reduced-density amorphous InGaZnO₄ (ρ = 4.75 g cm⁻³), H atom (neighbours Ga at 1.73 Å (which has 3 O), Ga at 1.75 Å (3 O); nearest O at 2.62 and 2.65 Å) at an O vacancy holding one H (charge +1; as H on metal; the missing O was bonded to 2 Ga and 1 Zn; nearest metals Ga at 1.7 Å, Ga at 1.9 Å, Zn at 2.3 Å, Ga at 3.6 Å and In at 3.8 Å) by HSE06 on r2SCAN geometries (remark: such values missed their lab check, which had only other elements; a learned potential made the glass) => quadrupole coupling C_Q of ²H 0.057 MHz, field-gradient asymmetry η 0.53
amorphous InGaZnO_x (In/Ga/Zn molar ratio 1/1/2), H atom (neighbours In at 1.73 Å (which has 4 O), Zn at 1.88 Å (3 O); nearest O at 2.44 and 2.50 Å) at an O vacancy holding two H (charge 0; as two H on metals; the missing O was bonded to 1 In and 3 Zn; nearest metals Zn at 1.8 Å, In at 2.1 Å, Zn at 2.1 Å, Zn at 2.6 Å and Zn at 3.5 Å) by LAK on r2SCAN geometries (remark: such values missed their lab check, which had only other elements; a learned potential made the glass) => quadrupole coupling C_Q of ²H 0.063 MHz, field-gradient asymmetry η 0.34
a-In-Ga-O (cation ratio In:Ga = 3:1), H atom (neighbours Ga at 1.67 Å (which has 4 O), In at 2.01 Å (5 O); nearest O at 2.71 and 2.74 Å) at an O vacancy holding one H (charge -1; as H on metal; the missing O was bonded to 3 In and 1 Ga; nearest metals In at 2.0 Å, Ga at 2.1 Å, In at 2.5 Å, In at 3.3 Å and In at 3.6 Å) by LAK on r2SCAN geometries (remark: such values missed their lab check, which had only other elements; a learned potential made the glass; it may ionize in a larger cell; metals trap two of the electrons, and in HSE06 such forms are almost never as stable as charge +1; includes a lasting rearrangement of the glass) => quadrupole coupling C_Q of ²H 0.073 MHz, field-gradient asymmetry η 0.08
amorphous InGaZnO_x (In/Ga/Zn molar ratio 1/3/6), H atom (of a hydroxyl; nearest O at 0.994 and 1.78 Å; its O has Zn at 1.94 Å (which has 3 O), Zn at 2.01 Å (4 O), Zn at 2.15 Å (4 O)) at interstitial H (charge +1; as a hydroxyl; nearest metals Zn at 2.4 Å, Zn at 2.5 Å, Zn at 2.5 Å, Zn at 2.6 Å and Ga at 2.8 Å) by r2SCAN meta-GGA (remark: such values missed their lab check, which had only other elements; a learned potential made the glass) => quadrupole coupling C_Q of ²H 0.210 MHz, field-gradient asymmetry η 0.04
amorphous In-Ga-Zn oxide (In:Ga:Zn = 5:1:6), H atom (neighbours Zn at 1.68 Å (which has 3 O), In at 1.96 Å (5 O); nearest O at 2.67 and 2.70 Å) at interstitial H (charge -1; as H on metal; nearest metals Zn at 1.7 Å, In at 2.0 Å, In at 2.8 Å, In at 3.0 Å and Zn at 3.1 Å) by LAK on r2SCAN geometries (remark: such values missed their lab check, which had only other elements; a learned potential made the glass; usually not the lowest form at this charge) => quadrupole coupling C_Q of ²H 0.049 MHz, field-gradient asymmetry η 0.48
a-In-Zn-O (cation ratio In:Zn = 1:3), H atom (neighbours Zn at 1.76 Å (which has 3 O), In at 1.85 Å (5 O); nearest O at 2.54 and 2.71 Å) at an O vacancy holding two H (charge +2; as one H on metal and a hydroxyl; the missing O was bonded to 3 In and 1 Zn; nearest metals Zn at 2.1 Å, In at 2.1 Å, In at 2.2 Å, In at 2.7 Å and Zn at 2.8 Å) by r2SCAN meta-GGA (remark: such values missed their lab check, which had only other elements; a learned potential made the glass) => quadrupole coupling C_Q of ²H 0.052 MHz, field-gradient asymmetry η 0.48
amorphous In2O3, H atom (of a hydroxyl; nearest O at 0.973 and 2.15 Å; its O has In at 2.23 Å (which has 6 O), In at 2.26 Å (6 O), In at 2.29 Å (6 O)) at interstitial H (charge -1; as a hydroxyl; nearest metals In at 2.7 Å, In at 2.9 Å, In at 2.9 Å, In at 3.0 Å and In at 3.2 Å) by LAK on r2SCAN geometries (remark: such values missed their lab check, which had only other elements; a learned potential made the glass; the structure isn't a minimum in HSE06; it may ionize in a larger cell; metals trap two of the electrons, and in HSE06 such forms are almost never as stable as charge +1; includes a lasting rearrangement of the glass) => quadrupole coupling C_Q of ²H 0.278 MHz, field-gradient asymmetry η 0.04